Relaxed structures from a DFT study of Ni on Al's site in Al8SbAs7 (F-43m)

They can include metastable forms and reference structures, such as a clean host or a free molecule. Learned potentials proposed many of the starting structures, and made any amorphous part.

A periodic cell (Al31As28NiSb4, charge -1, atomic moments summing to 1.5 μB), relaxed in r2SCAN with forces of up to 0.14 eV/Å left:
64
Lattice="0 11.485 0 -11.485 0 0 0 0 11.485" pbc="T T T"
As -2.878 2.864 0.004
As -0.004 5.724 0
As -8.621 8.608 0.003
As -5.763 11.482 -0.001
Sb -11.378 0.109 0.105
Al -4.324 1.422 1.433
Al -7.262 4.224 1.447
Al -10.064 7.163 1.432
Ni -9.894 1.591 1.513
Al -1.405 4.26 1.452
Al -4.244 7.242 1.487
Al -1.452 10.034 1.469
Al -7.226 10.081 1.453
As -8.714 0.03 2.838
As -11.456 2.772 2.837
As -5.764 2.861 2.863
As -8.625 5.723 2.863
As -2.871 5.724 2.865
As -5.762 8.615 2.865
As -0.003 8.61 2.871
As -2.876 11.483 2.87
Al -7.278 1.46 4.223
Al -10.025 4.208 4.223
Al -1.499 7.228 4.244
Al -4.258 9.988 4.243
Al -1.429 1.438 4.303
Al -4.327 4.298 4.298
Al -7.188 7.16 4.298
Al -10.048 10.057 4.303
Sb -5.744 0 5.741
As -8.621 2.865 5.74
As -2.88 2.87 5.734
As -5.748 5.738 5.734
Sb -0.001 5.742 5.74
As -8.616 8.606 5.734
As -2.877 8.609 5.745
As -0.014 11.473 5.746
Al -10.063 1.423 7.169
Al -4.244 1.496 7.239
Al -1.499 4.248 7.23
Al -7.181 4.305 7.164
Al -9.991 7.242 7.239
Al -4.317 7.169 7.172
Al -7.239 9.987 7.23
Al -1.438 10.048 7.182
As -8.616 -0.001 8.605
As -5.744 2.873 8.603
As -0.002 2.87 8.605
As -8.613 5.742 8.603
As -2.872 5.75 8.613
As -5.736 8.614 8.613
As -0.005 8.626 8.633
As -2.86 11.482 8.633
Al -7.189 1.451 10.047
Al -1.454 1.479 10.031
Al -4.25 4.246 9.99
Al -10.035 4.297 10.047
Al -7.239 7.236 9.99
Al -10.008 10.033 10.031
Al -1.431 7.17 10.062
Al -4.317 10.055 10.062
As -8.638 2.849 11.452
Sb -5.739 5.747 11.48
As -2.856 8.63 11.482

A periodic cell (Al31As28NiSb4, charge +1), relaxed in r2SCAN:
64
Lattice="0 11.485 0 -11.485 0 0 0 0 11.485" pbc="T T T"
As -2.886 2.859 0.01
As -8.627 8.6 0.01
As -2.828 8.659 0.007
Sb -11.326 0.163 0.169
Al -4.33 1.414 1.437
Al -7.272 4.216 1.448
Al -1.406 4.261 1.41
Al -10.073 7.157 1.436
Al -7.225 10.078 1.413
Ni -9.861 1.61 1.535
Al -4.237 7.248 1.469
Al -1.449 10.036 1.533
As -8.784 0.02 2.844
As -11.455 2.706 2.835
As -5.765 2.862 2.85
As -8.623 5.725 2.851
As -2.87 5.708 2.859
As -5.777 8.616 2.861
As -0.004 8.591 2.885
As -2.893 11.483 2.883
Al -7.295 1.512 4.206
Al -9.97 4.193 4.204
Al -1.519 7.22 4.237
Al -4.264 9.969 4.237
Al -1.455 1.394 4.339
Al -4.333 4.297 4.295
Al -7.187 7.153 4.298
Al -10.093 10.025 4.346
As -2.883 2.871 5.728
As -5.742 5.741 5.729
Sb -0.013 5.721 5.72
As -8.613 8.601 5.732
Sb -5.764 11.473 5.721
As -8.62 2.866 5.762
As -2.881 8.604 5.754
As -0.023 11.463 5.769
Al -10.069 1.417 7.167
Al -4.251 1.506 7.232
Al -1.511 4.248 7.229
Al -7.166 4.319 7.164
Al -9.981 7.234 7.232
Al -4.32 7.168 7.172
Al -7.238 9.976 7.231
Al -1.446 10.042 7.191
As -8.602 0.016 8.596
As -11.47 2.886 8.595
As -5.739 2.882 8.599
As -8.603 5.749 8.598
As -2.864 5.761 8.615
As -5.725 8.623 8.617
As -0.006 8.635 8.648
As -2.852 11.482 8.65
Al -7.172 1.454 10.03
Al -1.452 1.544 10.005
Al -10.034 4.321 10.026
Al -4.246 4.257 9.975
Al -7.228 7.24 9.976
Al -9.944 10.033 10.005
Al -1.429 7.173 10.074
Al -4.315 10.06 10.075
As -8.678 2.817 11.445
As -5.769 0.009 11.484
As -11.479 5.721 11.482
Sb -5.744 5.742 11.478

A periodic cell (Al31As28NiSb4, charge +1, atomic moments summing to 1.4 μB), relaxed in r2SCAN:
64
Lattice="0 11.485 0 -11.485 0 0 0 0 11.485" pbc="T T T"
As -8.708 2.778 0.047
As -2.895 2.88 0.009
As -8.606 8.591 0.008
Sb -11.373 0.114 0.114
Al -4.326 1.42 1.426
Al -1.453 4.326 1.412
Al -10.066 7.16 1.426
Al -7.16 10.033 1.413
Al -7.269 4.217 1.478
Al -4.246 7.24 1.477
Al -1.474 10.012 1.53
Ni -9.957 1.53 1.597
As -0.014 2.822 2.797
As -8.665 11.472 2.797
As -2.886 0.008 2.872
As -5.746 2.868 2.855
As -8.618 5.74 2.855
As -2.883 5.738 2.874
As -11.478 8.6 2.872
As -5.748 8.603 2.874
Al -7.261 1.504 4.209
Al -9.981 4.225 4.209
Al -1.509 7.239 4.245
Al -4.247 9.977 4.245
Al -1.445 1.423 4.306
Al -4.33 4.31 4.307
Al -7.176 7.156 4.307
Al -10.063 10.041 4.306
As -0.001 0 5.728
As -8.626 2.86 5.732
As -2.88 2.874 5.728
As -5.75 5.736 5.745
Sb -0.013 5.734 5.731
As -8.612 8.606 5.728
Sb -5.752 11.473 5.731
As -2.87 8.616 5.758
Al -10.063 1.423 7.16
Al -4.249 1.509 7.243
Al -7.183 4.303 7.166
Al -1.51 4.251 7.232
Al -9.977 7.237 7.243
Al -4.315 7.17 7.17
Al -7.236 9.976 7.232
Al -1.423 10.063 7.17
As -8.604 0.014 8.595
As -11.472 2.882 8.595
As -5.766 2.865 8.614
As -8.621 5.72 8.614
As -2.873 5.757 8.613
As -5.73 8.612 8.613
As -0.004 8.643 8.639
As -2.843 11.482 8.639
Al -1.472 1.558 10.009
Al -4.262 4.253 9.972
Al -7.233 7.224 9.972
Al -9.928 10.014 10.009
Al -7.192 1.427 10.067
Al -10.059 4.294 10.067
Al -1.433 7.179 10.057
Al -4.308 10.053 10.056
Sb -5.754 5.732 11.48
As -0.007 5.74 11.476
As -2.843 8.643 11.48
As -5.746 11.479 11.476

A periodic cell (Al31As28NiSb4, charge +3), relaxed in r2SCAN:
64
Lattice="0 11.485 0 -11.485 0 0 0 0 11.485" pbc="T T T"
As -2.875 2.85 0.019
As -8.64 8.616 0.018
As -2.826 8.663 0.005
Sb -11.288 0.202 0.171
Al -4.333 1.421 1.433
Al -1.415 4.292 1.404
Al -10.068 7.155 1.432
Al -7.197 10.076 1.401
Al -7.31 4.179 1.511
Al -4.224 7.266 1.472
Ni -9.882 1.613 1.589
Al -1.447 10.042 1.552
As -8.705 0.04 2.845
As -11.452 2.783 2.848
As -2.883 0.022 2.877
As -5.746 2.867 2.859
As -8.623 5.744 2.859
As -2.879 5.705 2.857
As -11.468 8.607 2.875
As -5.786 8.612 2.857
Al -7.269 1.543 4.225
Al -9.946 4.22 4.226
Al -1.515 7.254 4.224
Al -4.237 9.975 4.224
Al -1.443 1.414 4.332
Al -4.338 4.307 4.309
Al -7.182 7.151 4.31
Al -10.077 10.049 4.329
As -0.005 0 5.749
As -2.877 2.879 5.722
As -5.741 5.748 5.737
Sb -0.022 5.731 5.723
As -8.612 8.615 5.719
As -2.881 8.61 5.75
Sb -5.759 11.47 5.724
As -8.609 2.88 5.779
Al -10.06 1.428 7.161
Al -4.224 1.52 7.247
Al -7.156 4.335 7.176
Al -1.516 4.257 7.24
Al -4.32 7.172 7.169
Al -9.97 7.266 7.244
Al -7.234 9.973 7.238
Al -1.433 10.057 7.165
As -8.606 0.016 8.586
As -11.472 2.884 8.586
As -5.752 2.877 8.617
As -8.614 5.738 8.617
As -2.869 5.771 8.619
As -5.72 8.623 8.618
As -0.016 8.646 8.64
As -2.844 11.474 8.641
Al -7.168 1.412 10.034
Al -1.462 1.552 9.984
Al -10.077 4.32 10.035
Al -4.211 4.256 9.986
Al -7.234 7.278 9.985
Al -9.939 10.027 9.984
Al -1.425 7.182 10.071
Al -4.307 10.064 10.071
As -5.754 0.004 11.482
As -8.716 2.771 11.457
Sb -5.8 5.692 11.476
As -0.002 5.734 11.483

A periodic cell (Al31As28NiSb4, charge -3), relaxed in r2SCAN with forces of up to 0.11 eV/Å left:
64
Lattice="0 11.485 0 -11.485 0 0 0 0 11.485" pbc="T T T"
As -2.858 2.878 0.004
As -8.607 8.628 0.004
Sb -5.799 5.686 0.083
Sb -11.29 0.196 0.202
Al -4.307 1.434 1.432
Al -10.051 7.178 1.432
Al -1.421 10.065 1.412
Al -7.392 4.093 1.499
Al -1.402 4.286 1.488
Al -4.253 7.232 1.483
Al -7.2 10.085 1.488
Ni -9.822 1.663 1.653
As -8.644 0.046 2.814
As -11.441 2.842 2.813
As -2.848 0.008 2.857
As -5.752 2.854 2.879
As -8.632 5.734 2.879
As -2.867 5.757 2.877
As -11.477 8.637 2.857
As -5.729 8.619 2.876
Al -7.282 1.446 4.212
Al -10.038 4.201 4.21
Al -1.471 7.251 4.248
Al -4.234 10.013 4.247
Al -1.387 1.497 4.251
Al -4.318 4.305 4.294
Al -7.181 7.167 4.294
Al -9.989 10.099 4.251
As -11.471 0.014 5.708
As -8.613 2.871 5.737
As -2.869 2.881 5.725
As -5.744 5.742 5.74
As -8.605 8.616 5.726
Sb -5.72 0.021 5.765
Sb -11.464 5.763 5.764
As -2.857 8.628 5.752
Al -10.052 1.434 7.175
Al -7.186 4.299 7.174
Al -1.5 4.254 7.235
Al -4.306 7.18 7.177
Al -7.231 9.985 7.235
Al -1.407 10.079 7.17
Al -4.217 1.519 7.259
Al -9.967 7.268 7.258
As -2.832 0.008 8.637
As -5.74 2.878 8.615
As -0.01 2.872 8.615
As -8.607 5.746 8.615
As -2.882 5.75 8.628
As -5.735 8.604 8.629
As -11.477 8.653 8.637
As -8.613 11.476 8.614
Al -4.272 4.257 10.025
Al -7.228 7.213 10.026
Al -1.41 1.441 10.08
Al -7.214 1.475 10.068
Al -10.01 4.272 10.068
Al -1.423 7.181 10.056
Al -10.045 10.076 10.08
Al -4.305 10.062 10.056
As -5.751 0.005 11.479
As -8.709 2.777 11.472
As -11.481 5.735 11.479
As -2.865 8.62 11.476

A periodic cell (Al31As28NiSb4, charge -2, atomic moments summing to 0.8 μB), relaxed in r2SCAN with forces of up to 0.10 eV/Å left:
64
Lattice="0 11.485 0 -11.485 0 0 0 0 11.485" pbc="T T T"
As -8.7 2.786 0.031
Sb -5.748 5.738 0.006
Sb -11.347 0.14 0.129
Al -4.32 1.423 1.425
Al -7.291 4.195 1.434
Al -10.063 7.166 1.425
Al -1.437 10.049 1.444
Al -1.42 4.285 1.47
Al -4.245 7.241 1.488
Al -7.201 10.066 1.47
Ni -9.91 1.576 1.601
As -8.675 0.008 2.798
As -11.478 2.812 2.798
As -2.867 0.002 2.864
As -5.765 2.858 2.86
As -8.628 5.721 2.86
As -2.882 5.742 2.87
As -5.745 8.604 2.87
As 0.001 8.619 2.864
Al -7.28 1.431 4.204
Al -10.055 4.206 4.204
Al -1.494 7.238 4.241
Al -4.248 9.993 4.241
Al -1.41 1.475 4.271
Al -4.331 4.297 4.297
Al -7.189 7.155 4.297
Al -10.011 10.076 4.271
Sb -5.738 -0.001 5.744
As -0.001 0.001 5.716
As -8.63 2.857 5.716
As -2.883 2.873 5.734
As -5.753 5.732 5.739
Sb -0.002 5.748 5.743
As -8.614 8.603 5.733
As -2.868 8.619 5.75
Al -10.063 1.423 7.168
Al -4.246 1.502 7.242
Al -1.5 4.247 7.23
Al -7.196 4.291 7.159
Al -9.984 7.24 7.242
Al -4.315 7.171 7.169
Al -7.239 9.986 7.23
Al -1.419 10.067 7.172
As -2.854 0.004 8.624
As -5.759 2.864 8.607
As -0.005 2.87 8.611
As -8.622 5.727 8.608
As -2.876 5.751 8.615
As -11.482 8.631 8.624
As -5.736 8.61 8.615
As -8.616 11.482 8.611
Al -1.442 1.462 10.049
Al -4.263 4.242 9.988
Al -7.243 7.223 9.988
Al -10.025 10.045 10.05
Al -7.219 1.467 10.082
Al -10.019 4.267 10.083
Al -1.426 7.177 10.056
Al -4.309 10.06 10.056
As -2.877 2.874 11.484
As -0.009 5.728 11.479
As -8.612 8.609 11.483
As -2.859 8.627 11.479
As -5.759 11.477 11.479

A periodic cell (Al31As28NiSb4, atomic moments summing to 0.8 μB), relaxed in r2SCAN with forces of up to 0.11 eV/Å left:
64
Lattice="0 11.485 0 -11.485 0 0 0 0 11.485" pbc="T T T"
As -2.895 2.877 0.008
As -8.609 8.591 0.008
As -2.835 8.651 0.006
Sb -11.349 0.138 0.14
Al -4.328 1.417 1.431
Al -7.271 4.215 1.444
Al -1.424 4.279 1.439
Al -10.069 7.158 1.43
Al -7.208 10.062 1.439
Ni -9.881 1.605 1.54
Al -4.241 7.245 1.482
Al -1.451 10.035 1.527
As -0.008 2.735 2.808
As -8.752 11.478 2.808
As -2.893 -0.001 2.884
As -5.767 2.858 2.851
As -8.628 5.719 2.851
As -2.878 5.725 2.868
As -5.761 8.608 2.868
As -0.002 8.593 2.884
Al -7.294 1.479 4.199
Al -10.007 4.192 4.199
Al -1.451 1.422 4.322
Al -4.336 4.298 4.296
Al -7.188 7.15 4.296
Al -1.513 7.225 4.252
Al -10.064 10.035 4.322
Al -4.261 9.973 4.252
As -8.63 2.856 5.733
As -2.886 2.875 5.734
As -5.747 5.739 5.733
Sb -0.003 5.726 5.724
As -8.611 8.6 5.734
Sb -5.76 11.483 5.724
As -0.016 11.47 5.749
As -2.873 8.613 5.761
Al -10.067 1.419 7.164
Al -4.246 1.501 7.239
Al -7.181 4.305 7.153
Al -1.507 4.254 7.229
Al -9.985 7.24 7.239
Al -4.317 7.17 7.173
Al -7.232 9.979 7.228
Al -1.432 10.054 7.194
As -8.601 0.01 8.593
As -11.476 2.885 8.593
As -5.745 2.878 8.596
As -8.608 5.741 8.596
As -2.867 5.761 8.616
As -5.725 8.619 8.616
As -2.842 0.007 8.655
As -11.479 8.644 8.654
Al -7.174 1.45 10.038
Al -1.447 1.547 10.036
Al -10.036 4.312 10.038
Al -4.254 4.257 9.979
Al -7.229 7.231 9.979
Al -9.94 10.039 10.036
Al -1.426 7.177 10.07
Al -4.309 10.06 10.07
As -8.668 2.818 11.439
Sb -5.743 5.742 11.477
As -0.004 5.723 11.483
As -5.763 11.482 11.483

A periodic cell (Al31As28NiSb4, atomic moments summing to 2.1 μB), relaxed in r2SCAN with forces of up to 0.10 eV/Å left:
64
Lattice="0 11.485 0 -11.485 0 0 0 0 11.485" pbc="T T T"
As -2.879 2.868 0.003
Sb -5.75 5.736 0.003
As -8.618 8.607 0.003
Sb -11.409 0.076 0.067
As -8.687 2.799 0.058
Al -4.32 1.426 1.429
Al -1.428 4.299 1.426
Al -10.061 7.166 1.429
Al -7.187 10.059 1.426
Ni -9.986 1.5 1.546
Al -7.265 4.222 1.478
Al -4.248 7.238 1.483
Al -1.476 10.01 1.487
As -8.643 0.032 2.83
As -11.455 2.843 2.83
As -2.873 0.007 2.865
As -5.742 2.872 2.864
As -8.614 5.745 2.864
As -2.872 5.734 2.868
As -11.479 8.613 2.865
As -5.752 8.614 2.868
Al -7.247 1.496 4.232
Al -9.99 4.239 4.232
Al -1.497 7.238 4.24
Al -4.248 9.99 4.24
Al -1.424 1.438 4.293
Al -4.319 4.309 4.307
Al -7.177 7.167 4.308
Al -10.048 10.062 4.293
As -0.002 -0.001 5.73
As -8.617 2.869 5.744
As -2.872 2.871 5.73
As -5.747 5.738 5.743
Sb -0.007 5.743 5.739
As -8.615 8.614 5.73
As -2.874 8.612 5.743
Sb -5.743 11.479 5.74
Al -10.06 1.426 7.166
Al -4.251 1.501 7.24
Al -1.501 4.249 7.233
Al -7.18 4.306 7.176
Al -9.986 7.236 7.24
Al -4.315 7.171 7.169
Al -7.237 9.985 7.233
Al -1.432 10.055 7.163
As -8.614 0.006 8.605
As -11.48 2.872 8.605
As -5.761 2.864 8.62
As -8.622 5.725 8.62
As -2.878 5.747 8.612
As -5.739 8.608 8.612
As -0.012 8.626 8.621
As -2.861 11.475 8.621
Al -1.48 1.503 9.999
Al -4.259 4.247 9.986
Al -7.239 7.226 9.987
Al -9.983 10.006 9.999
Al -7.204 1.433 10.075
Al -10.053 4.282 10.074
Al -1.436 7.171 10.052
Al -4.316 10.05 10.052
As -0.005 5.738 11.479
As -2.86 8.626 11.475
As -5.748 11.482 11.479

A periodic cell (Al31As28NiSb4, charge +2, atomic moments summing to 0.8 μB), relaxed in r2SCAN:
64
Lattice="0 11.485 0 -11.485 0 0 0 0 11.485" pbc="T T T"
As -8.704 2.782 0.04
As -2.89 2.867 0.015
Sb -5.757 5.729 0.001
As -8.62 8.596 0.015
Sb -11.349 0.137 0.149
Al -4.329 1.415 1.432
Al -1.444 4.317 1.397
Al -10.071 7.157 1.432
Al -7.169 10.042 1.397
Al -7.271 4.215 1.485
Al -4.242 7.245 1.464
Al -1.472 10.014 1.535
Ni -9.936 1.549 1.584
As -8.681 0.005 2.815
As -11.481 2.804 2.815
As -2.884 0.009 2.872
As -5.742 2.87 2.856
As -8.617 5.744 2.856
As -2.882 5.728 2.871
As -11.476 8.601 2.872
As -5.758 8.605 2.872
Al -7.268 1.53 4.205
Al -9.956 4.218 4.205
Al -1.512 7.236 4.23
Al -4.25 9.975 4.23
Al -1.448 1.407 4.318
Al -4.329 4.308 4.309
Al -7.178 7.157 4.309
Al -10.079 10.038 4.318
As -2.878 2.87 5.725
As -5.746 5.74 5.741
Sb -0.018 5.727 5.731
As -8.616 8.609 5.725
Sb -5.759 11.468 5.731
As -0.008 11.478 5.739
As -8.619 2.867 5.759
As -2.877 8.609 5.754
Al -10.069 1.418 7.161
Al -4.253 1.514 7.236
Al -1.515 4.246 7.233
Al -7.17 4.316 7.173
Al -9.972 7.234 7.237
Al -4.319 7.168 7.169
Al -7.241 9.971 7.233
Al -1.433 10.054 7.166
As -8.605 0.018 8.596
As -11.468 2.881 8.596
As -5.761 2.867 8.617
As -8.619 5.724 8.617
As -2.871 5.758 8.615
As -5.729 8.615 8.615
As -0.014 8.636 8.638
As -2.851 11.472 8.638
Al -1.48 1.557 9.983
Al -4.256 4.252 9.966
Al -7.234 7.23 9.966
Al -9.93 10.006 9.983
Al -7.185 1.425 10.058
Al -10.061 4.301 10.059
Al -1.434 7.174 10.063
Al -4.312 10.052 10.063
As -5.75 0 11.479
As -0.002 5.737 11.479
As -2.836 8.65 11.481

A periodic cell (Al31As28NiSb4, charge -1, atomic moments summing to 1.6 μB), relaxed in r2SCAN with forces of up to 0.16 eV/Å left:
64
Lattice="0 11.485 0 -11.485 0 0 0 0 11.485" pbc="T T T"
As -2.868 2.873 0
Sb -5.749 5.736 0.001
As -8.612 8.616 0
Al -4.305 1.435 1.426
Al -1.434 4.318 1.429
Al -10.049 7.179 1.426
Al -7.166 10.05 1.429
Al -9.99 1.494 1.487
Al -7.235 4.249 1.498
Al -4.252 7.232 1.488
Al -1.49 9.994 1.481
As -8.608 -0.001 2.864
As -2.864 0.013 2.859
As -5.73 2.881 2.877
As 0 2.876 2.864
As -2.869 5.744 2.874
As -8.603 5.753 2.877
As -11.471 8.62 2.859
As -5.74 8.615 2.874
Al -7.23 1.496 4.249
Al -9.988 4.254 4.249
Al -1.43 1.437 4.307
Al -4.326 4.348 4.348
Al -7.136 7.158 4.348
Al -1.494 7.262 4.253
Al -4.222 9.99 4.253
Al -10.047 10.054 4.307
As -11.478 0.006 5.734
As -8.606 2.878 5.745
As -2.871 2.873 5.734
Sb -0.002 5.741 5.738
As -8.611 8.613 5.734
As -2.881 8.603 5.745
Sb -5.744 11.482 5.738
As -5.688 5.796 5.827
Ni -4.257 7.226 7.139
Al -1.443 10.041 7.138
Al -10.049 1.436 7.163
Al -4.253 1.491 7.233
Al -7.151 4.333 7.159
Al -1.53 4.282 7.247
Al -9.993 7.231 7.233
Al -7.201 9.954 7.247
As -5.748 2.87 8.614
As -0.003 2.88 8.603
As -8.614 5.736 8.614
As -2.958 5.784 8.566
As -5.699 8.526 8.566
As -0.012 8.612 8.606
As -8.604 11.481 8.603
As -2.872 11.473 8.606
Al -7.172 1.427 10.047
Al -1.495 1.489 9.982
Al -10.057 4.312 10.047
Al -4.237 4.262 9.979
Al -7.222 7.247 9.978
Al -1.471 7.152 10.016
Al -9.994 9.988 9.982
Al -4.331 10.013 10.016
Sb -11.479 0.004 11.477
As -8.612 2.872 11.476
As -0.005 5.747 11.473
As -2.871 8.613 11.474
As -5.737 11.479 11.474

A periodic cell (Al31As28NiSb4, charge +1), relaxed in r2SCAN:
64
Lattice="0 11.485 0 -11.485 0 0 0 0 11.485" pbc="T T T"
Sb -5.756 5.739 0.009
Al -4.301 1.439 1.423
Al -1.443 4.327 1.425
Al -10.061 7.197 1.422
Al -7.172 10.059 1.425
Al -9.989 1.51 1.49
Al -7.243 4.255 1.504
Al -4.262 7.238 1.483
Al -1.49 10.009 1.472
As -8.612 0.003 2.865
As -2.863 0.019 2.852
As -5.735 2.897 2.888
As -0.012 2.887 2.864
As -8.602 5.763 2.887
As -2.877 5.76 2.87
As -11.477 8.637 2.85
As -5.741 8.622 2.87
Al -7.234 1.507 4.242
Al -9.992 4.264 4.241
Al -1.507 7.289 4.224
Al -4.216 9.992 4.228
Al -1.43 1.439 4.298
Al -10.061 10.07 4.299
Al -4.291 4.364 4.352
Al -7.138 7.208 4.352
As -0.005 0.011 5.728
As -8.606 2.893 5.749
As -2.887 2.863 5.729
Sb -0.027 5.767 5.732
As -8.637 8.613 5.73
Sb -5.734 11.474 5.739
As -2.945 8.552 5.804
As -5.681 5.821 5.883
Al -10.06 1.441 7.149
Al -1.446 10.052 7.135
Al -4.266 1.503 7.239
Al -7.169 4.333 7.203
Al -1.55 4.29 7.202
Al -9.998 7.233 7.238
Ni -4.272 7.232 7.16
Al -7.211 9.948 7.205
As -3.027 5.798 8.549
As -5.767 2.859 8.619
As -0.025 2.897 8.599
As -8.643 5.733 8.62
As -5.707 8.466 8.553
As -0.025 8.62 8.594
As -8.603 11.476 8.599
As -2.881 11.472 8.593
Al -1.507 1.503 9.97
Al -4.282 4.251 9.983
Al -7.253 7.215 9.99
Al -1.48 7.201 10.012
Al -9.995 9.994 9.971
Al -4.301 10.018 10.011
Al -7.185 1.425 10.054
Al -10.075 4.313 10.055
Sb 0.001 0.015 11.467
As -8.621 2.878 11.479
As -2.875 2.884 11.476
As -0.029 5.753 11.463
As -8.617 8.625 11.48
As -2.883 8.618 11.476
As -5.745 11.472 11.463

A periodic cell (Al31As28NiSb4, charge +1, atomic moments summing to 1.5 μB), relaxed in r2SCAN with forces of up to 0.13 eV/Å left:
64
Lattice="0 11.485 0 -11.485 0 0 0 0 11.485" pbc="T T T"
Sb -11.478 0.006 0.003
Sb -5.742 5.742 0.004
As -2.861 8.623 0
Al -4.301 1.426 1.429
Al -1.423 4.316 1.42
Al -10.058 7.183 1.428
Al -7.168 10.061 1.42
Al -9.981 1.503 1.484
Al -7.239 4.245 1.488
Al -4.244 7.24 1.482
Al -1.486 9.997 1.497
As -5.732 2.881 2.869
As -0.008 2.869 2.87
As -2.869 5.736 2.863
As -8.603 5.752 2.869
As -5.747 8.614 2.863
As 0 8.616 2.879
As -8.615 11.475 2.87
As -2.868 11.484 2.878
Al -7.237 1.5 4.223
Al -9.983 4.247 4.223
Al -1.521 7.241 4.244
Al -4.243 9.963 4.244
Al -1.429 1.423 4.312
Al -4.307 4.331 4.319
Al -7.152 7.176 4.319
Al -10.061 10.055 4.312
Sb -5.737 0.001 5.748
As -8.602 2.882 5.75
As -2.878 2.867 5.726
Sb -11.482 5.748 5.748
As -8.617 8.606 5.726
As -0.01 11.474 5.745
As -5.683 5.801 5.788
As -2.953 8.531 5.842
Al -10.056 1.428 7.153
Al -4.244 1.499 7.236
Al -7.147 4.336 7.167
Al -1.517 4.258 7.207
Al -9.985 7.24 7.236
Ni -4.318 7.166 7.203
Al -7.226 9.966 7.207
Al -1.451 10.033 7.172
As -8.599 0.003 8.608
As -11.481 2.885 8.608
As -5.743 2.875 8.606
As -8.609 5.74 8.606
As -2.912 5.805 8.568
As -5.679 8.572 8.568
As -0.001 8.619 8.612
As -2.865 11.483 8.612
Al -7.166 1.437 10.046
Al -1.489 1.502 9.973
Al -10.047 4.318 10.046
Al -4.247 4.263 9.963
Al -7.222 7.237 9.962
Al -1.438 7.192 10.043
Al -9.982 9.994 9.973
Al -4.292 10.046 10.043
As -5.739 0 11.471
As -8.61 2.874 11.47
As -2.865 2.88 11.483
As 0.001 5.745 11.471
As -8.604 8.619 11.483

A periodic cell (Al31As28NiSb4, charge +1, atomic moments summing to 2.6 μB), relaxed in r2SCAN with forces of up to 0.11 eV/Å left:
64
Lattice="0 11.485 0 -11.485 0 0 0 0 11.485" pbc="T T T"
Al -4.306 1.427 1.43
Al -1.418 4.31 1.422
Al -10.057 7.178 1.43
Al -7.174 10.066 1.422
Al -9.978 1.506 1.492
Al -7.237 4.246 1.493
Al -4.225 7.259 1.496
Al -1.494 9.989 1.493
As -5.731 2.883 2.869
As -0.006 2.867 2.87
As -2.87 5.725 2.861
As -8.601 5.753 2.869
As -5.759 8.614 2.861
As -0.006 8.61 2.872
As -8.617 11.479 2.87
As -2.873 11.478 2.872
Al -7.234 1.514 4.238
Al -9.97 4.25 4.238
Al -1.428 1.418 4.306
Al -4.313 4.33 4.328
Al -7.154 7.171 4.327
Al -1.516 7.256 4.264
Al -4.228 9.968 4.264
Al -10.066 10.055 4.306
As -8.603 2.881 5.749
As -2.869 2.866 5.72
Sb 0 5.736 5.73
As -8.618 8.614 5.72
Sb -5.748 11.484 5.73
As -0.009 11.475 5.741
As -5.681 5.803 5.79
As -2.944 8.54 5.815
Al -10.053 1.43 7.159
Al -4.228 1.506 7.238
Al -1.502 4.25 7.222
Al -7.145 4.339 7.163
Ni -4.312 7.172 7.211
Al -9.977 7.256 7.238
Al -7.234 9.982 7.222
Al -1.45 10.034 7.164
As -8.609 0.005 8.608
As -11.479 2.875 8.607
As -5.75 2.873 8.607
As -8.611 5.734 8.607
As -2.897 5.784 8.557
As -5.7 8.586 8.557
As -0.007 8.616 8.606
As -2.868 11.476 8.607
Al -7.17 1.431 10.05
Al -1.487 1.501 9.985
Al -4.214 4.262 9.97
Al -1.439 7.172 10.033
Al -7.222 7.27 9.97
Al -9.983 9.997 9.986
Al -4.312 10.045 10.034
Al -10.053 4.314 10.05
As -5.741 -0.001 11.474
As -8.611 2.873 11.468
As -2.865 2.871 11.484
Sb -5.75 5.734 11.467
As 0 5.743 11.474
As -8.613 8.619 11.484
As -2.869 8.615 11.464
Sb -0.002 11.483 11.482

A periodic cell (Al31As28NiSb4, charge +3, atomic moments summing to 2.6 μB), relaxed in r2SCAN with forces of up to 0.12 eV/Å left:
64
Lattice="0 11.485 0 -11.485 0 0 0 0 11.485" pbc="T T T"
As -2.868 2.874 0.01
Sb -5.755 5.73 0.011
As -8.61 8.616 0.011
Sb -0.001 11.483 0.007
Al -4.312 1.422 1.426
Al -1.413 4.316 1.416
Al -10.061 7.171 1.426
Al -7.168 10.071 1.416
Al -9.974 1.509 1.49
Al -7.255 4.229 1.498
Al -4.214 7.269 1.494
Al -1.494 9.989 1.498
As -2.865 0.007 2.876
As -5.727 2.882 2.871
As -0.015 2.866 2.872
As -2.873 5.718 2.868
As -8.601 5.757 2.871
As -11.477 8.619 2.876
As -5.766 8.611 2.868
As -8.618 11.469 2.872
Al -7.242 1.515 4.205
Al -9.969 4.241 4.205
Al -1.524 7.274 4.22
Al -4.21 9.959 4.22
Al -1.422 1.421 4.316
Al -4.315 4.327 4.329
Al -7.157 7.169 4.329
Al -10.063 10.062 4.316
As -2.871 2.871 5.721
Sb -0.001 5.741 5.746
As -8.613 8.613 5.721
Sb -5.744 11.483 5.747
As -0.009 11.475 5.745
As -8.607 2.877 5.758
As -5.684 5.8 5.794
As -2.948 8.536 5.85
Al -10.061 1.423 7.157
Al -4.21 1.512 7.236
Al -7.148 4.336 7.154
Al -1.52 4.252 7.22
Ni -4.323 7.161 7.199
Al -9.971 7.274 7.237
Al -7.232 9.963 7.22
Al -1.439 10.045 7.168
As -8.599 0.007 8.607
As -11.478 2.885 8.607
As -5.764 2.866 8.61
As -8.619 5.72 8.61
As -2.912 5.811 8.569
As -5.673 8.572 8.569
As -0.011 8.619 8.618
As -2.865 11.473 8.618
Al -4.218 4.251 9.939
Al -7.234 7.266 9.938
Al -1.49 1.513 9.959
Al -1.436 7.185 10.049
Al -9.97 9.993 9.958
Al -4.298 10.048 10.049
Al -7.172 1.423 10.059
Al -10.061 4.311 10.059
As -8.616 2.868 11.466
As -0.003 5.745 11.474
As -2.861 8.622 11.475
As -5.739 11.481 11.473
